First-principles data

Hf4Pt4Zn3Cd (P-1) (+2.4% biaxial strain in the (010) plane) was studied in MACE-MPA-0 (machine-learned potential), where its ΔE vs. the undeformed cell equals 15.45 meV atom⁻¹ and its mean in-plane stress σ_∥ (positive = tensile) equals 5.648 GPa.
Y₂Si₂O₇ (YDS) (No. 227) ([110] axis strained uniaxially by +1%) was studied in PBEsol, where its ΔE vs. the undeformed cell equals 1.029 meV atom⁻¹ and its uniaxial normal stress (compression negative) equals 3.361 GPa.
Within MACE-MPA-0 (machine-learned potential), CaGa₄O₇ (No. 15) ([100] axis strained uniaxially by +0.8%) is found to have a ΔE vs. the undeformed cell of 0.247 meV atom⁻¹ and a uniaxial normal stress (compression negative) of 0.697 GPa.
Within r²SCAN, antiperovskite Li₃SeH (under biaxial strain of +1% in the (111) plane) is found to have a ΔE vs. the undeformed cell of 0.455 meV atom⁻¹ and a mean in-plane stress σ_∥ (positive = tensile) of 0.842 GPa.
1T-platinum disulphide (No. 164) (shear strain of +4.5% between the [11-20] and [0001] directions) was studied in rVV10, where its ΔE vs. the undeformed cell equals 3.338 meV atom⁻¹ and its stress in shear equals 1.238 GPa.
In₃AlNAs₃ (No. 156) (under biaxial strain of +1.2% in the (0001) plane) was studied in HSE06, where its ΔE vs. the undeformed cell equals 3.081 meV atom⁻¹ and its mean in-plane stress σ_∥ (positive = tensile) equals 1.736 GPa.
Within r²SCAN, Ge₃SeTe₂ (No. 59) ([100] axis strained uniaxially by +2.4%) is found to have a ΔE vs. the undeformed cell of 3.223 meV atom⁻¹ and a uniaxial normal stress (compression negative) of 1.787 GPa.
Within PET-OMAD-S (machine-learned potential), modified spinel zinc orthosilicate (under biaxial strain of -3% in the (001) plane) is found to have a ΔE vs. the undeformed cell of 17.11 meV atom⁻¹ and a mean in-plane stress σ_∥ (positive = tensile) of -9.757 GPa.
Within PET-MAD-S 1.6 (machine-learned potential), PoSe3 (Im-3m) (+2.25% biaxial strain in the (001) plane) is found to have a ΔE vs. the undeformed cell of 9.439 meV atom⁻¹ and a mean in-plane stress σ_∥ (positive = tensile) of 2.499 GPa.
SnGeSeTe (No. 160) (under biaxial strain of -1% in the (10-10) plane) was studied in MACE-MPA-0 (machine-learned potential), where its ΔE vs. the undeformed cell equals 0.749 meV atom⁻¹ and its mean in-plane stress σ_∥ (positive = tensile) equals -0.426 GPa.
Within MEAM (force field), PtNi₇ (No. 187) ([11-20] axis strained uniaxially by +1.5%) is found to have a ΔE vs. the undeformed cell of 1.548 meV atom⁻¹ and a uniaxial normal stress (compression negative) of 2.731 GPa.
tetragonal strontium tin oxide (under biaxial strain of -3% in the (001) plane) was studied in rigid-ion Morse (force field), where its ΔE vs. the undeformed cell equals 21.89 meV atom⁻¹ and its mean in-plane stress σ_∥ (positive = tensile) equals -9.154 GPa.
Zr₅Ru₄In (No. 123) ([100] axis strained uniaxially by +2.4%) was studied in HSE06, where its ΔE vs. the undeformed cell equals 8.614 meV atom⁻¹ and its uniaxial normal stress (compression negative) equals 6.128 GPa.
ScTaO₄ (scandium orthotantalate) (No. 4) (shear strain of +3% between the [100] and [010] directions) was studied in r²SCAN, where its ΔE vs. the undeformed cell equals 4.463 meV atom⁻¹ and its stress in shear equals 4.330 GPa.
Within PET-OMat-S (machine-learned potential), Hf₂NiSi₂ (No. 12) (under biaxial strain of +1.2% in the (001) plane) is found to have a ΔE vs. the undeformed cell of 4.308 meV atom⁻¹ and a mean in-plane stress σ_∥ (positive = tensile) of 3.578 GPa.
Within r²SCAN, B-tantalum(V) oxide (ε = -4.5% along [100], all other strain components zero) is found to have a ΔE vs. the undeformed cell of 26.80 meV atom⁻¹ and a uniaxial normal stress (compression negative) of -15.69 GPa.